## hcp ruthenium
HSE06 results
single-crystal elastic constant C33: 754 GPa
single-crystal elastic constant C44: 222 GPa
single-crystal elastic constant C66: 230 GPa
experiment: C33 = 640.5 GPa (hexagonal, single crystal, 293 K, ultrasonic), C44 = 181 GPa (hcp, 300 K), C66 = 191.3 GPa (hcp, single crystal, 173 K)